compound	space group	system	functional	remark	ionization energy [eV]	measured
Pt₂SSe₃	Cm	two-dimensional crystal, number of layers: 1	HSE06+D3(BJ)	doubtful: this k-mesh is coarse for a metal	6.4	-
NpCl₃	P6₃/m	(0001) face, 8.4 Å slab	DFT-PBEsol	-	4.7	-
Cs₂WO₂F₄	C2/m	(010) face, 6.1 Å slab	hybrid DFT (HSE06)	-	6.4	-
Cd2SeTe	Pmn21	(010) surface, 8.9 Å film	DFT-PBEsol	-	5.4	-
Cd₃Hg₂Se₂Te₃	Cm	(010) face, 6.7 Å slab	SCAN+rVV10	-	5.4	-
GaAl₄P₂As₃	R3m	(11-20) face, 7.9 Å slab	DFT (LDA)	-	5.6	-
Rb₂NaRhBr₆	-	(10-10)-cut slab, about 13 Å thick, orientation given in the ordered crystal's axes, with cesium in place of the outermost rubidium	sX-LDA	-	6.4	-
Lu₂Si₂O₇	P2₁/c	(010) face, 15.9 Å slab	DFT (r2SCAN)	-	7.0	-
Na2LiRhH6	Fm-3m	(110) surface, 5.1 Å film	MS-B86bl	-	5.2	-
KIn₂ClBr₂	I4/mmm	(110) face, 9.6 Å slab	HLE16	-	5.7	-
Ca₂MgS₃	Immm	(100) face, 11.6 Å slab	HISS	-	5.5	-
CuInS₂	Pnma	(100) face, 19.2 Å slab	PBEsol+D3	-	5.7	CuInS2 (I-42d): ionisation energy = 5.05 eV
alpha-cristobalite BeF2	P41212	(001) surface, 8.3 Å film	v2-sregTM	-	9.5	-
Pb₃SnS₄	P2₁/m	(010) face, 10.3 Å slab	DFT (r2SCAN)	-	4.6	-
Pd2TeSe6	P-31m	(11-20) surface, 13.4 Å film	hybrid DFT (HSE06)	-	5.4	-
Rb₂MgClBr₃	Immm	(100) face, 12.5 Å slab	hybrid DFT (HSE06)	-	6.3	-
chalcopyrite-ordered InGaAs₂	-	(110) face, 12.5 Å slab	DFT (r2SCAN)	-	5.1	-
orthorhombic MgSnN₂	-	(100) face, 8.9 Å slab	DFT (r2SCAN)	-	4.8	-
Ga₄NP₃	P3m1	(11-20) face, 7.4 Å slab	DFT-PBEsol	-	5.4	-
MgCd4Se2Te3	Cm	(010) surface, 4.5 Å film	r²SCAN+rVV10	-	5.9	-
InMnVF₆	P312	(11-20) face, 11.0 Å slab	PBEsol+U	-	5.4	-
β-CsBiS₂	-	(001) face, 10.8 Å slab	DFT-PBEsol	-	4.4	-
Zr₂N₂Te	P6₃/mmc	(11-20) face, 5.5 Å slab	hybrid DFT (HSE06)	-	6.1	-
GaAl₄N₂As₃	R3m	(11-20) face, 3.7 Å slab	HISS	doubtful: the cells may differ in a second way, such as a distortion that only some of them made, so their differences needn't come from the stated change	6.1	-
Li₂SrSnSe₄	I-42m	(100) face, 7.0 Å slab	PBEsol+D3(BJ)	-	6.2	-
HgTlCl	P4/nmm	(100) surface, 6.5 Å film	hybrid DFT (HSE06)	-	5.7	-
Hg₂ZnSeTe₂	Cm	(010) face, 6.6 Å slab	PBEsol+D3	-	5.2	-
Sr3PbTe4	P4/mmm	(110) surface, 16.4 Å film	DFT (r2SCAN)	-	4.7	-
Mg3Pb4Se7	C2/m	(110) surface, 8.0 Å film	vdW-DF2	-	5.1	-
KAgC2	P4/mmm	(110) surface, 6.0 Å film	TASK	-	5.2	-
LaPSe	Pnma	(110) face, 10.3 Å slab	r²SCAN+rVV10	-	3.9	-
KAsF6	R-3m	(11-20) surface, 11.2 Å film	hybrid DFT (HSE06)	-	11.2	-